First-principles data

Q: What does PBEsol on r2SCAN geometries give for Ag migration by the interstitial mechanism in Ta [Im-3m] (remark: not checked against measurements; activation energies built on it missed their lab check)?
A: The migration barrier (in all three dimensions) is 0.12 eV.

Q: What does DFT (PBEsol) give for diffusion of the Si vacancy along the coincidence interface of Si-terminated CoSi2(111) with β-Si3N4(0001) (surface cell ratio 4:1, misorientation 0°, ε1 = -1.2% and ε2 = -1.2% in Si3N4) (remark: the same calculation in r2SCAN missed its lab check; an idealized interface)?
A: The migration barrier (along [-101]) is 1.26 eV, the migration barrier (along [1-21]) is 1.26 eV, the migration barrier in the easiest direction minus the bulk's is -0.47 eV and the migration barrier in the easiest direction minus the bulk's, plus the segregation energy is -0.93 eV.